Simulation summary

According to DFT (r2SCAN), cleavage on the (100) plane of orthorhombic Si2N2O [Cmc2_1] (sinoite-type, c < b < a setting, cleavage plane through an atomic layer, its atoms divided between the two surfaces, both O-terminated) (remark: this cut was chosen for its relaxed work, and a flat one may break fewer bonds) has a normal traction Tn at rigid opening δ = 0.15 Å of 38.1 GPa, a normal traction Tn at rigid opening δ = 0.3 Å of 52.3 GPa, a normal traction Tn at rigid opening δ = 0.45 Å of 54.8 GPa, a normal traction Tn at rigid opening δ = 0.6 Å of 51.7 GPa, a normal traction Tn at rigid opening δ = 0.8 Å of 44.3 GPa and a normal traction Tn at rigid opening δ = 1.05 Å of 34.1 GPa.

At the DFT (r2SCAN) level, cleavage through a sheet of F on Si sites in the (001) plane of tetragonal MoSi2 [I4/mmm] (C11b-type structure, F coverage 2.44 nm⁻² (1 per 4 in-plane primitive cells), neutral supercell, cut across a 1.33 Å interplanar gap, both faces Si-terminated) shows a normal traction Tn at rigid opening δ = 0.25 Å of 24.7 GPa, a normal traction Tn at rigid opening δ = 0.45 Å of 30.1 GPa, a normal traction Tn at rigid opening δ = 0.52 Å of 30.4 GPa, a normal traction Tn at rigid opening δ = 0.65 Å of 29.6 GPa, a normal traction Tn at rigid opening δ = 0.9 Å of 25.4 GPa and a normal traction Tn at rigid opening δ = 1.4 Å of 14.1 GPa.

At the DFT (r2SCAN) level, cleavage through a sheet of Fe on Co sites in the (111) plane of cubic CoSi2 [Fm-3m] (C1 fluorite type, Fe density 2.05 nm⁻² (1/4 planar primitive cells), cell kept neutral, split between atomic planes 1.53 Å apart, Si as the outermost layer on each side) shows a normal traction Tn at rigid opening δ = 0.25 Å of 27.2 GPa, a normal traction Tn at rigid opening δ = 0.45 Å of 30.6 GPa, a normal traction Tn at rigid opening δ = 0.65 Å of 27.4 GPa, a normal traction Tn at rigid opening δ = 0.9 Å of 21.2 GPa, a normal traction Tn at rigid opening δ = 1.4 Å of 8.62 GPa and a normal traction Tn at rigid opening δ = 2.2 Å of 2.09 GPa.

According to DFT (r2SCAN), cleavage through a sheet of Li on Mo sites in the (100) plane of cubic Mo [Im-3m] (Γ_Li = 2.52 nm⁻² (1 per 4 primitive 2D cells), cell charge q = 0, cleaved between atomic planes spaced by 1.58 Å) (remark: r2SCAN probably overstates the clean faces' magnetism) has a normal traction Tn at rigid opening δ = 2.2 Å of 10.5 GPa.

According to DFT (r2SCAN), cleavage on the (110) plane of cubic RhSi [P2_13] (B20 prototype, cleavage between layers separated by 0.44 Å, symmetric Si termination) has a normal traction Tn at rigid opening δ = 0.15 Å of 17.4 GPa, a normal traction Tn at rigid opening δ = 0.3 Å of 26.5 GPa, a normal traction Tn at rigid opening δ = 0.45 Å of 29.8 GPa, a normal traction Tn at rigid opening δ = 0.5 Å of 30.0 GPa, a normal traction Tn at rigid opening δ = 0.6 Å of 29.4 GPa and a normal traction Tn at rigid opening δ = 0.8 Å of 25.8 GPa.

According to DFT (r2SCAN), cleavage through a sheet of interstitial Li in the (111) plane of C [Fd-3m] (4.56 Li per nm² or 1 per 4 primitive cells of the plane, neutral cell, cut between atomic planes 1.54 Å apart) has a normal traction Tn at rigid opening δ = 2.2 Å of 3.88 GPa.

At the DFT (r2SCAN) level, cleavage on the (10-11) plane of hexagonal TiB2 [P6/mmm] (AlB2-type structure, cleaved across a 1.36 Å interplanar gap, B-terminated on both faces) shows a normal traction Tn at rigid opening δ = 1.05 Å of 39.5 GPa, a normal traction Tn at rigid opening δ = 1.4 Å of 23.6 GPa, a normal traction Tn at rigid opening δ = 1.9 Å of 7.76 GPa, a normal traction Tn at rigid opening δ = 2.6 Å of 2.12 GPa and a normal traction Tn at rigid opening δ = 3.6 Å of 0.47 GPa.

According to DFT (r2SCAN), cleavage on the (10-10) plane of SiC [P63mc] (wurtzite structure, cut between atomic planes 1.77 Å apart, with Si and C outermost on both sides) has a normal traction Tn at rigid opening δ = 0.15 Å of 33.0 GPa, a normal traction Tn at rigid opening δ = 0.3 Å of 48.6 GPa, a normal traction Tn at rigid opening δ = 0.45 Å of 54.2 GPa, a normal traction Tn at rigid opening δ = 0.52 Å of 54.7 GPa, a normal traction Tn at rigid opening δ = 0.6 Å of 54.1 GPa and a normal traction Tn at rigid opening δ = 0.8 Å of 49.2 GPa.